Compound	Case	Functional	Remark	0 K thermochemical limit for the reaction [eV]
the gas-phase dissociative ionization e⁻ + SbFBr2 → SbBr2⁺ + F + 2 e⁻	-	ωB97M-V//ωB97X-D3(BJ)	not checked against measurements	12.65
CF⁻ formation by electron attachment to gas-phase CF2 with loss of a neutral fluorine atom	-	B2GP-PLYP-D3(BJ)//ωB97X-D3(BJ)	not checked against measurements	4.75
electron-impact cracking of HO2 gas to OH⁺ + O + 2e⁻	parent molecule: hydroperoxyl radical	ωB97M-V//ωB97X-D3(BJ)	not checked against measurements	15.85
IrBr2⁻ formation by electron attachment to gas-phase IrClBr2 with loss of a neutral chlorine atom	-	B2GP-PLYP-D3(BJ)//ωB97X-D3(BJ)	not checked against measurements	-0.54
e + AgCl(PH3) → PH3 + AgCl+ + 2e (dissociative ionization, gas phase)	-	PBE0-D3(BJ)//ωB97X-D3(BJ)	not checked against measurements	11.26
gas-phase ion-pair formation e⁻ + AlMe2(iPr) → AlMe(iPr)⁺ + CH3⁻ + e⁻	-	B2GP-PLYP-D3(BJ)//ωB97X-D3(BJ)	not checked against measurements	9.47
F⁻ formation from gaseous GeHF3 by electron-induced ion-pair dissociation, leaving GeHF2⁺	-	CCSD(T)//ωB97X-D3(BJ)	not checked against measurements	11.17
the gas-phase dissociative electron attachment e⁻ + Si(NH2)(OMe) → Si(NH2) + OCH3⁻	-	B2GP-PLYP-D3(BJ)//ωB97X-D3(BJ)	not checked against measurements	3.10